First-principles data

With PBEsol+U+V (U and V by linear response), we obtain for Cr1 O5 Ti2 (space group P-1, no. 2) (element: Ti) a band gap by PBEsol+U+V of 2.70 eV.
With PBEsol+U+V (U and V by linear response), we obtain for Ba1 Fe2 O4 (space group Cmc21, no. 36) (element: Fe) a band gap by PBEsol+U+V of 3.80 eV.